Calculated properties

Formula  Space group  System  Theory  Remark  Result
TiPdAu  I4mm  -  DFT (LDA)  doubtful: it includes the strain energy of another functional's geometry  heat of formation -0.63 eV/atom
AsHfPZr  P-6m2  -  DFT-PBEsol  -  heat of formation -1.35 eV/atom
C2MoSi  R3m  -  PET-MAD-S 1.6 (machine-learned potential)  -  compression modulus 211 GPa
Al2O5Sr2  Ima2  -  rigid-ion Morse (force field)  -  shear modulus (VRH average) 37.46 GPa; Hill Young's modulus E_H 102.7 GPa; maximum zone-centre phonon frequency ω_max of the modelled cell 841.4 cm^-1; Poisson's ratio (Hill) 0.371; longitudinal sound velocity v_l (polycrystalline) 6.338 km s⁻¹; S-wave velocity of the polycrystalline material 2.869 km s⁻¹
HfO4Sn  Pmmm  neutral hafnium vacancy (site 2 of 2), 24-atom simulation cell, with respect to the elemental phases  optB86b-vdW  doubtful: it includes the strain energy of another functional's geometry  formation enthalpy 18.07 eV
K2PdTe2  Immm  (100)-oriented surface, d_slab = 10.0 Å  DFT-PBEsol  doubtful  WF 3.49 eV
N6WZr3  Cmc2_1  neutral interstitial tungsten, calculated in a cell of 40 atoms  DFT-HSE06  -  computed widest DOS gap near the Fermi level E_F 0.523 eV; computed occupied-unoccupied gap 0.118 eV
Sc7Si2Te2  Imm2  bromine substitutional on tellurium (7-fold site), 1/6 substitution  HISS  -  D(E) averaged from about 0.4 eV below to about 0.4 eV above E_F 0.540 states/eV per atom